Computed values

Compound  Space group  Case  Functional  Remark  Result
Ta on pristine free-standing 1L h-BN (single atom)  -  -  HSE06+rVV10 on r2SCAN+rVV10 geometries  the same calculation in r2SCAN+rVV10 missed its lab check  E_ads at the most favorable site, referenced to the isolated atom, positive for binding 0.68 eV; transition-state energy relative to the isolated atom, for passage through the sheet 3.41 eV
Cu (copper)  Fm3̄m  Al_Cu + C_i defect complex, 108-site supercell, pair separation 1.98 Å, 4 common host neighbors, C coordinated by 5 Cu  r²SCAN  not checked against measurements; may not be converged with the k-mesh  E_bind (> 0 attractive, < 0 repulsive) -0.042 eV
single Rh atom on suspended single-layer 1T-HfS₂ with one V_S in the top face  -  -  RPBE on r2SCAN+rVV10 geometries  the same calculation in r2SCAN+rVV10 missed its lab check; may not be converged  E_ads at the most favorable site, referenced to the isolated atom, positive for binding 4.61 eV; transition-state energy relative to the isolated atom, for passage through the sheet -2.99 eV; energy relative to an adatom on the pristine sheet at its deepest site -1.00 eV; energy relative to an adatom on the pristine sheet at the transition state for passing through 0.63 eV
single Sc atom on freestanding graphene with a double vacancy  -  -  HSE06+rVV10 on r2SCAN+rVV10 geometries  the same calculation in r2SCAN+rVV10 missed its lab check  E_ads at the most favorable site, referenced to the isolated atom, positive for binding 5.66 eV; transition-state energy relative to the isolated atom, for passage through the sheet -4.56 eV; energy relative to an adatom on the pristine sheet at its deepest site -4.46 eV; energy relative to an adatom on the pristine sheet at the transition state for passing through -3.36 eV
one V atom on free-standing graphene with a divacancy whose 4 rim atoms are replaced by N and O in turn  -  -  r2SCAN+rVV10  this method missed its lab check  E_ads at the most favorable site, referenced to the isolated atom, positive for binding 4.87 eV; transition-state energy relative to the isolated atom, for passage through the sheet -4.76 eV; lowest-energy-site energy with respect to bulk vanadium 0.04 eV; E_f of the penetration transition state (μ_V = bulk V) 0.15 eV; energy relative to an adatom on the pristine sheet at its deepest site -3.79 eV; energy relative to an adatom on the pristine sheet at the transition state for passing through -3.68 eV
one Ni atom on defect-free freestanding single-layer 1H-MoSe₂  -  -  r2SCAN+rVV10  this method missed its lab check  E_ads at the most favorable site, referenced to the isolated atom, positive for binding 2.85 eV; transition-state energy relative to the isolated atom, for passage through the sheet -1.42 eV; lowest-energy-site energy with respect to bulk nickel 2.00 eV; E_f of the penetration transition state (μ_Ni = bulk Ni) 3.43 eV
one Al atom on free-standing monolayer 1H-MoTe2 with two Te vacancies, one in each face and as close as they can be  -  -  RPBE on r2SCAN+rVV10 geometries  the same calculation in r2SCAN+rVV10 missed its lab check  E_ads at the most favorable site, referenced to the isolated atom, positive for binding 2.66 eV; energy relative to an adatom on the pristine sheet at its deepest site -1.73 eV
Cu single atom on suspended monolayer h-BN containing a four-atom vacancy cluster (B + 3 nearest neighbours)  -  -  rev-vdW-DF2 on r2SCAN+rVV10 geometries  the same calculation in r2SCAN+rVV10 missed its lab check  E_ads at the most favorable site, referenced to the isolated atom, positive for binding 1.53 eV; energy relative to an adatom on the pristine sheet at its deepest site -1.18 eV
one W atom on free-standing monolayer 1H-MoS2 with one Mo vacancy  -  -  HSE06+rVV10 on r2SCAN+rVV10 geometries  the same calculation in r2SCAN+rVV10 missed its lab check  E_ads at the most favorable site, referenced to the isolated atom, positive for binding 16.60 eV; energy relative to an adatom on the pristine sheet at its deepest site -14.76 eV
single Rh atom on free-standing monolayer 1H-TaS₂ with a single Ta vacancy  -  -  r2SCAN+rVV10 on rev-vdW-DF2 geometries  this method missed its lab check; noisy, as this method makes the sheet falsely magnetic  E_ads at the most favorable site, referenced to the isolated atom, positive for binding 10.00 eV; transition-state energy relative to the isolated atom, for passage through the sheet -5.81 eV; energy relative to an adatom on the pristine sheet at its deepest site -6.03 eV; energy relative to an adatom on the pristine sheet at the transition state for passing through -1.84 eV
Ru (elemental ruthenium)  P6₃/mmc  pair of hydrogen interstitials, supercell: 96 sites, separation: 2.71 Å, shared host neighbors: 2, Ru neighbors of each H: 6  PBEsol on rescaled r2SCAN geometries  not checked against measurements  E_bind (> 0 attractive, < 0 repulsive) -0.001 eV
Mo/GaS monolayer with one upper-face S monovacancy (one Mo atom, no substrate)  -  -  r2SCAN+rVV10  this method missed its lab check  E_ads at the most favorable site, referenced to the isolated atom, positive for binding 4.63 eV; transition-state energy relative to the isolated atom, for passage through the sheet -0.39 eV; lowest-energy-site energy with respect to bulk molybdenum 1.36 eV; E_f of the penetration transition state (μ_Mo = bulk Mo) 5.60 eV; energy relative to an adatom on the pristine sheet at its deepest site -4.05 eV; energy relative to an adatom on the pristine sheet at the transition state for passing through 0.18 eV
Re adatom on freestanding h-BN (monolayer) with a four-atom pore, made by removing one N and its three neighbours, with all 6 rim atoms replaced by O  -  -  r2SCAN+rVV10  this method missed its lab check; a second code binds it more weakly  E_ads at the most favorable site, referenced to the isolated atom, positive for binding 0.32 eV; transition-state energy relative to the isolated atom, for passage through the sheet 1.07 eV
one Cr atom on free-standing monolayer 1H-MoS2 with two neighbouring S vacancies in the upper face  -  -  RPBE on r2SCAN+rVV10 geometries  the same calculation in r2SCAN+rVV10 missed its lab check  E_ads at the most favorable site, referenced to the isolated atom, positive for binding 2.41 eV; transition-state energy relative to the isolated atom, for passage through the sheet 0.47 eV; energy relative to an adatom on the pristine sheet at its deepest site -1.58 eV; energy relative to an adatom on the pristine sheet at the transition state for passing through 1.31 eV
single Fe adatom on a free-standing pristine 1T-HfSe₂ monolayer  -  -  HSE06+rVV10 on r2SCAN+rVV10 geometries  the same calculation in r2SCAN+rVV10 missed its lab check  E_ads at the most favorable site, referenced to the isolated atom, positive for binding 2.55 eV; transition-state energy relative to the isolated atom, for passage through the sheet -0.14 eV
Al  Fm-3m  Mg-O pair (Mg on Al's site and interstitial O), 108-site supercell, 4.39 Å apart, sharing 1 host neighbour, O beside 4 Al  r²SCAN  not checked against measurements; may not be converged with the k-mesh  E_bind (> 0 attractive, < 0 repulsive) 0.037 eV
Mo single atom on suspended monolayer h-BN containing a four-atom vacancy cluster (B + 3 nearest neighbours)  -  -  HSE06+rVV10 on r2SCAN+rVV10 geometries  the same calculation in r2SCAN+rVV10 missed its lab check  E_ads at the most favorable site, referenced to the isolated atom, positive for binding 2.70 eV; energy relative to an adatom on the pristine sheet at its deepest site -2.47 eV
single W atom on S-deficient freestanding monolayer 1T-HfS₂, with a closest pair of S atoms removed from the top and bottom surfaces  -  -  r2SCAN+rVV10  this method missed its lab check  E_ads at the most favorable site, referenced to the isolated atom, positive for binding 5.22 eV; transition-state energy relative to the isolated atom, for passage through the sheet -3.80 eV; lowest-energy-site energy with respect to bulk tungsten 3.14 eV; E_f of the penetration transition state (μ_W = bulk W) 4.56 eV; energy relative to an adatom on the pristine sheet at its deepest site -0.89 eV; energy relative to an adatom on the pristine sheet at the transition state for passing through 0.52 eV
one Au atom on free-standing graphene with a divacancy whose 4 rim atoms are replaced by O  -  -  HSE06+rVV10 on r2SCAN+rVV10 geometries  the same calculation in r2SCAN+rVV10 missed its lab check  E_ads at the most favorable site, referenced to the isolated atom, positive for binding 0.80 eV; transition-state energy relative to the isolated atom, for passage through the sheet 1.80 eV; energy relative to an adatom on the pristine sheet at its deepest site -0.49 eV; energy relative to an adatom on the pristine sheet at the transition state for passing through 2.11 eV
one Mn atom on suspended single-layer 1H-MoSe₂ with one O substituting for Se on the upper side  -  -  RPBE on r2SCAN+rVV10 geometries  the same calculation in r2SCAN+rVV10 missed its lab check  E_ads at the most favorable site, referenced to the isolated atom, positive for binding 0.68 eV; transition-state energy relative to the isolated atom, for passage through the sheet 1.22 eV; energy relative to an adatom on the pristine sheet at its deepest site -0.51 eV; energy relative to an adatom on the pristine sheet at the transition state for passing through 1.39 eV
one Ti atom on defect-free freestanding single-layer 1H-NbS₂  -  -  rev-vdW-DF2  the same calculation in r2SCAN+rVV10 missed its lab check  E_ads at the most favorable site, referenced to the isolated atom, positive for binding 7.05 eV; transition-state energy relative to the isolated atom, for passage through the sheet -3.84 eV; lowest-energy-site energy with respect to bulk titanium -1.67 eV; E_f of the penetration transition state (μ_Ti = bulk Ti) 1.54 eV
single Bi adatom on a free-standing pristine 1T-HfSe₂ monolayer  -  -  HSE06+rVV10 on r2SCAN+rVV10 geometries  the same calculation in r2SCAN+rVV10 missed its lab check; may not be converged  E_ads at the most favorable site, referenced to the isolated atom, positive for binding 0.32 eV; transition-state energy relative to the isolated atom, for passage through the sheet 2.75 eV
Ti adatom on free-standing bicrystalline graphene with a pentagon-heptagon tilt boundary, θ = 21.8°  -  -  HSE06+rVV10 on r2SCAN+rVV10 geometries  the same calculation in r2SCAN+rVV10 missed its lab check  E_ads at the most favorable site, referenced to the isolated atom, positive for binding 2.42 eV; transition-state energy relative to the isolated atom, for passage through the sheet 2.68 eV; energy relative to an adatom on the pristine sheet at its deepest site -1.08 eV; energy relative to an adatom on the pristine sheet at the transition state for passing through 4.03 eV
one Pt atom on free-standing monolayer 1H-WSe2 with one Se vacancy in the upper face  -  -  RPBE on r2SCAN+rVV10 geometries  the same calculation in r2SCAN+rVV10 missed its lab check  E_ads at the most favorable site, referenced to the isolated atom, positive for binding 4.77 eV; transition-state energy relative to the isolated atom, for passage through the sheet 0.47 eV; energy relative to an adatom on the pristine sheet at its deepest site -3.03 eV; energy relative to an adatom on the pristine sheet at the transition state for passing through 2.20 eV